Calculated properties

* SrBe2N2 (space group No. 140), gap: G0W0, wavelength: 1310, height: 262: r2SCAN with the gap of G₀W₀@r2SCAN, with independent particles largest principal refractive index at 1310 nm 2.10
* ZnAlAsS (space group No. 29): r2SCANh (remark: without LO-TO splitting) maximum zone-center phonon frequency (no LO-TO splitting) 402 cm^-1
* BeSnAsP (space group No. 9): r2SCANh optical dielectric constant 10.01, min ω_opt(Γ) 95 cm^-1, highest zone-centre phonon wavenumber with the longitudinal-optical (LO) correction 581 cm^-1
* RbNaTiO3 (space group No. 15): HSE06 optical dielectric constant 3.03, min ω_opt(Γ) 40 cm^-1, highest zone-centre phonon wavenumber with the longitudinal-optical (LO) correction 879 cm^-1
* Cu2GeTeS2 (space group No. 44), temperature: 300, mass of: Te, mass: 79.0: Boltzmann equation in r2SCAN, with Te's mass set to 79 off-diagonal share of the phonon thermal conductivity at 300 K from r2SCAN Boltzmann transport with one atomic species assigned a different mass 2.02 %, r2SCAN BTE 4ph share of heat-carrying phonon scattering at T = 300 K with mass substitution on one element 14.1 %, phonon mean free path at 50% cumulative lattice thermal conductivity at 300 K (BTE, r2SCAN, one element's mass changed) 126.3 nm, lattice thermal conductivity along the a axis at 300 K from the Boltzmann transport equation in r2SCAN with the atomic mass of one element changed 6.18 W/(m·K), b-axis lattice thermal conductivity at 300 K (BTE, r2SCAN) with the atomic mass of one element changed 4.55 W/(m·K), lattice thermal conductivity along the c axis at 300 K (BTE, r2SCAN, one element's mass modified) 4.59 W/(m·K)
* β-Al2TiO5 (space group Cmcm): r2SCAN+rVV10 mass density 3.74 g/cm^3, formation energy ΔEcp relative to the most competing phases 33 meV/atom, crystal binding energy relative to isolated atoms 6.67 eV atom⁻¹ [lab value: density 3.68 g/cm³ (theoretical full density)]
* CaHoFe2O6 (space group No. 31): r2SCAN shear elastic modulus 82 GPa, tensile modulus 213 GPa
* ThPtGa (space group P-62m), (20-21) surface: r2SCAN E_surf 1.4 J m-2
* YMoB4 (space group No. 55): r2SCAN+rVV10 mass density 5.99 g/cm^3, formation energy ΔEcp relative to the most competing phases -42 meV/atom, crystal binding energy relative to isolated atoms 6.61 eV atom⁻¹
* Sc2ZnN (space group No. 63): r2SCAN, quasi-harmonic to first order r²SCAN orientation-averaged coefficient of linear thermal expansion at 300 K 10.39 ppm/°C, r²SCAN mean coefficient of linear thermal expansion (CLTE) between 300 and 1000 K 11.6 ppm/°C, Grüneisen γ (300 K, r²SCAN) 1.44, thermal pressure coefficient αK_T at 300 K calculated with r²SCAN 3.43 MPa/K
* α-lithium boron nitride: optB86b-vdW net magnetization 0.0 Bohr magnetons per atom
* Ti3V2O9 (space group No. 15): r2SCAN+U with the gap of HSE06, with independent particles extinction coefficient κ of the film at a wavelength of 248 nm 0.65, thin-film refractive index (n) at λ = 248 nm 3.14